Calculated properties

PBEsol+D3 predicts that ordered Mg0.75Zn0.25Se in #215 has a calculated Eg (direct) of 1.916 eV.